DFT results

Calculations on LiVF4 (space group I41/a) (spins alternating (001) planes) with GGA-PBEsol yield a lattice constant a of 4.851 angstrom, a c-axis length of 9.711 angstrom, a density ρ of 3.892 g/cm³ and an avg. NN distance rNN of 1.949 angstrom. Calculations on MoSSe (space group #187) (+2% biaxial strain in the (0001) plane, other dimensions held) with PBE+D3(BJ) yield an avg. NN distance rNN of 2.479 angstrom, a d_min(Mo–first shell) of 2.430 angstrom and a maximum first-shell Mo–neighbour separation r_max of 2.528 angstrom. Calculations on cesium thallium fluoride (CsTlF3) (space group #225) (-1.6% biaxial strain in the (110) plane) with GGA-PBEsol yield a ΔE vs. the undeformed cell of 1.747 meV atom⁻¹ and an average in-plane stress (σxx + σyy)/2 (tensile > 0) of -0.954 GPa. Calculations on CoZnSn8 (space group C222) with GGA-PBE yield a formation energy of 0.01 eV per atom. With GGA-PBE, we obtain for TiAl (space group P-6m2) (+0.8% biaxial strain in the (11-20) plane) (remark: without LO-TO splitting) a highest-frequency Γ mode without LO–TO splitting of 328 cm^-1. With GGA-PBEsol, we obtain for cadmium copper zinc telluride (CdCuZnTe3) (space group #44) (-0.5% uniaxial strain along [010]) an average volume per atom of 28.5 Å3/atom. Calculations on scandium aluminum niobium oxide (ScAlNb2O8) (space group #21) with GGA-PBEsol yield a computed direct gap Eg,dir of 1.895 eV. Calculations on lonsdaleite-type Sn with rSCAN yield an average DOS within approximately ±0.2 eV of the Fermi level of 0.024 states/eV per atom. Calculations on GaAlB2N4 (space group #156) with SevenNet-0 (machine-learned potential) yield a polycrystalline shear modulus in the Voigt-Reuss-Hill approximation of 113.8 GPa, a VRH Young's modulus of 297.6 GPa, an elastic tensor component C11 of 394.4 GPa, an elastic tensor component C12 of 196.0 GPa, an elastic tensor component C13 of 140.4 GPa and an elastic tensor component C33 of 593.6 GPa. With GGA-PBEsol, we obtain for CdZn3S2Te2 (space group #35) an average volume per atom of 24.7 Å3/atom. Calculations on ZrGeO4 (space group #119) with GGA-PBEsol yield a minimum optical phonon frequency ω_min at the Γ point (imaginary modes negative) of 153.3 cm^-1, a one-third of the trace of the high-frequency dielectric tensor of 4.423, a mean long-wavelength refractive index of 2.103 and a signed birefringence (nε − nω) of 0.022. Calculations on Pb4C3Ge (space group #115) with GGA-PBE yield an average DOS within approximately ±0.2 eV of the Fermi level of 0.182 states/eV per atom.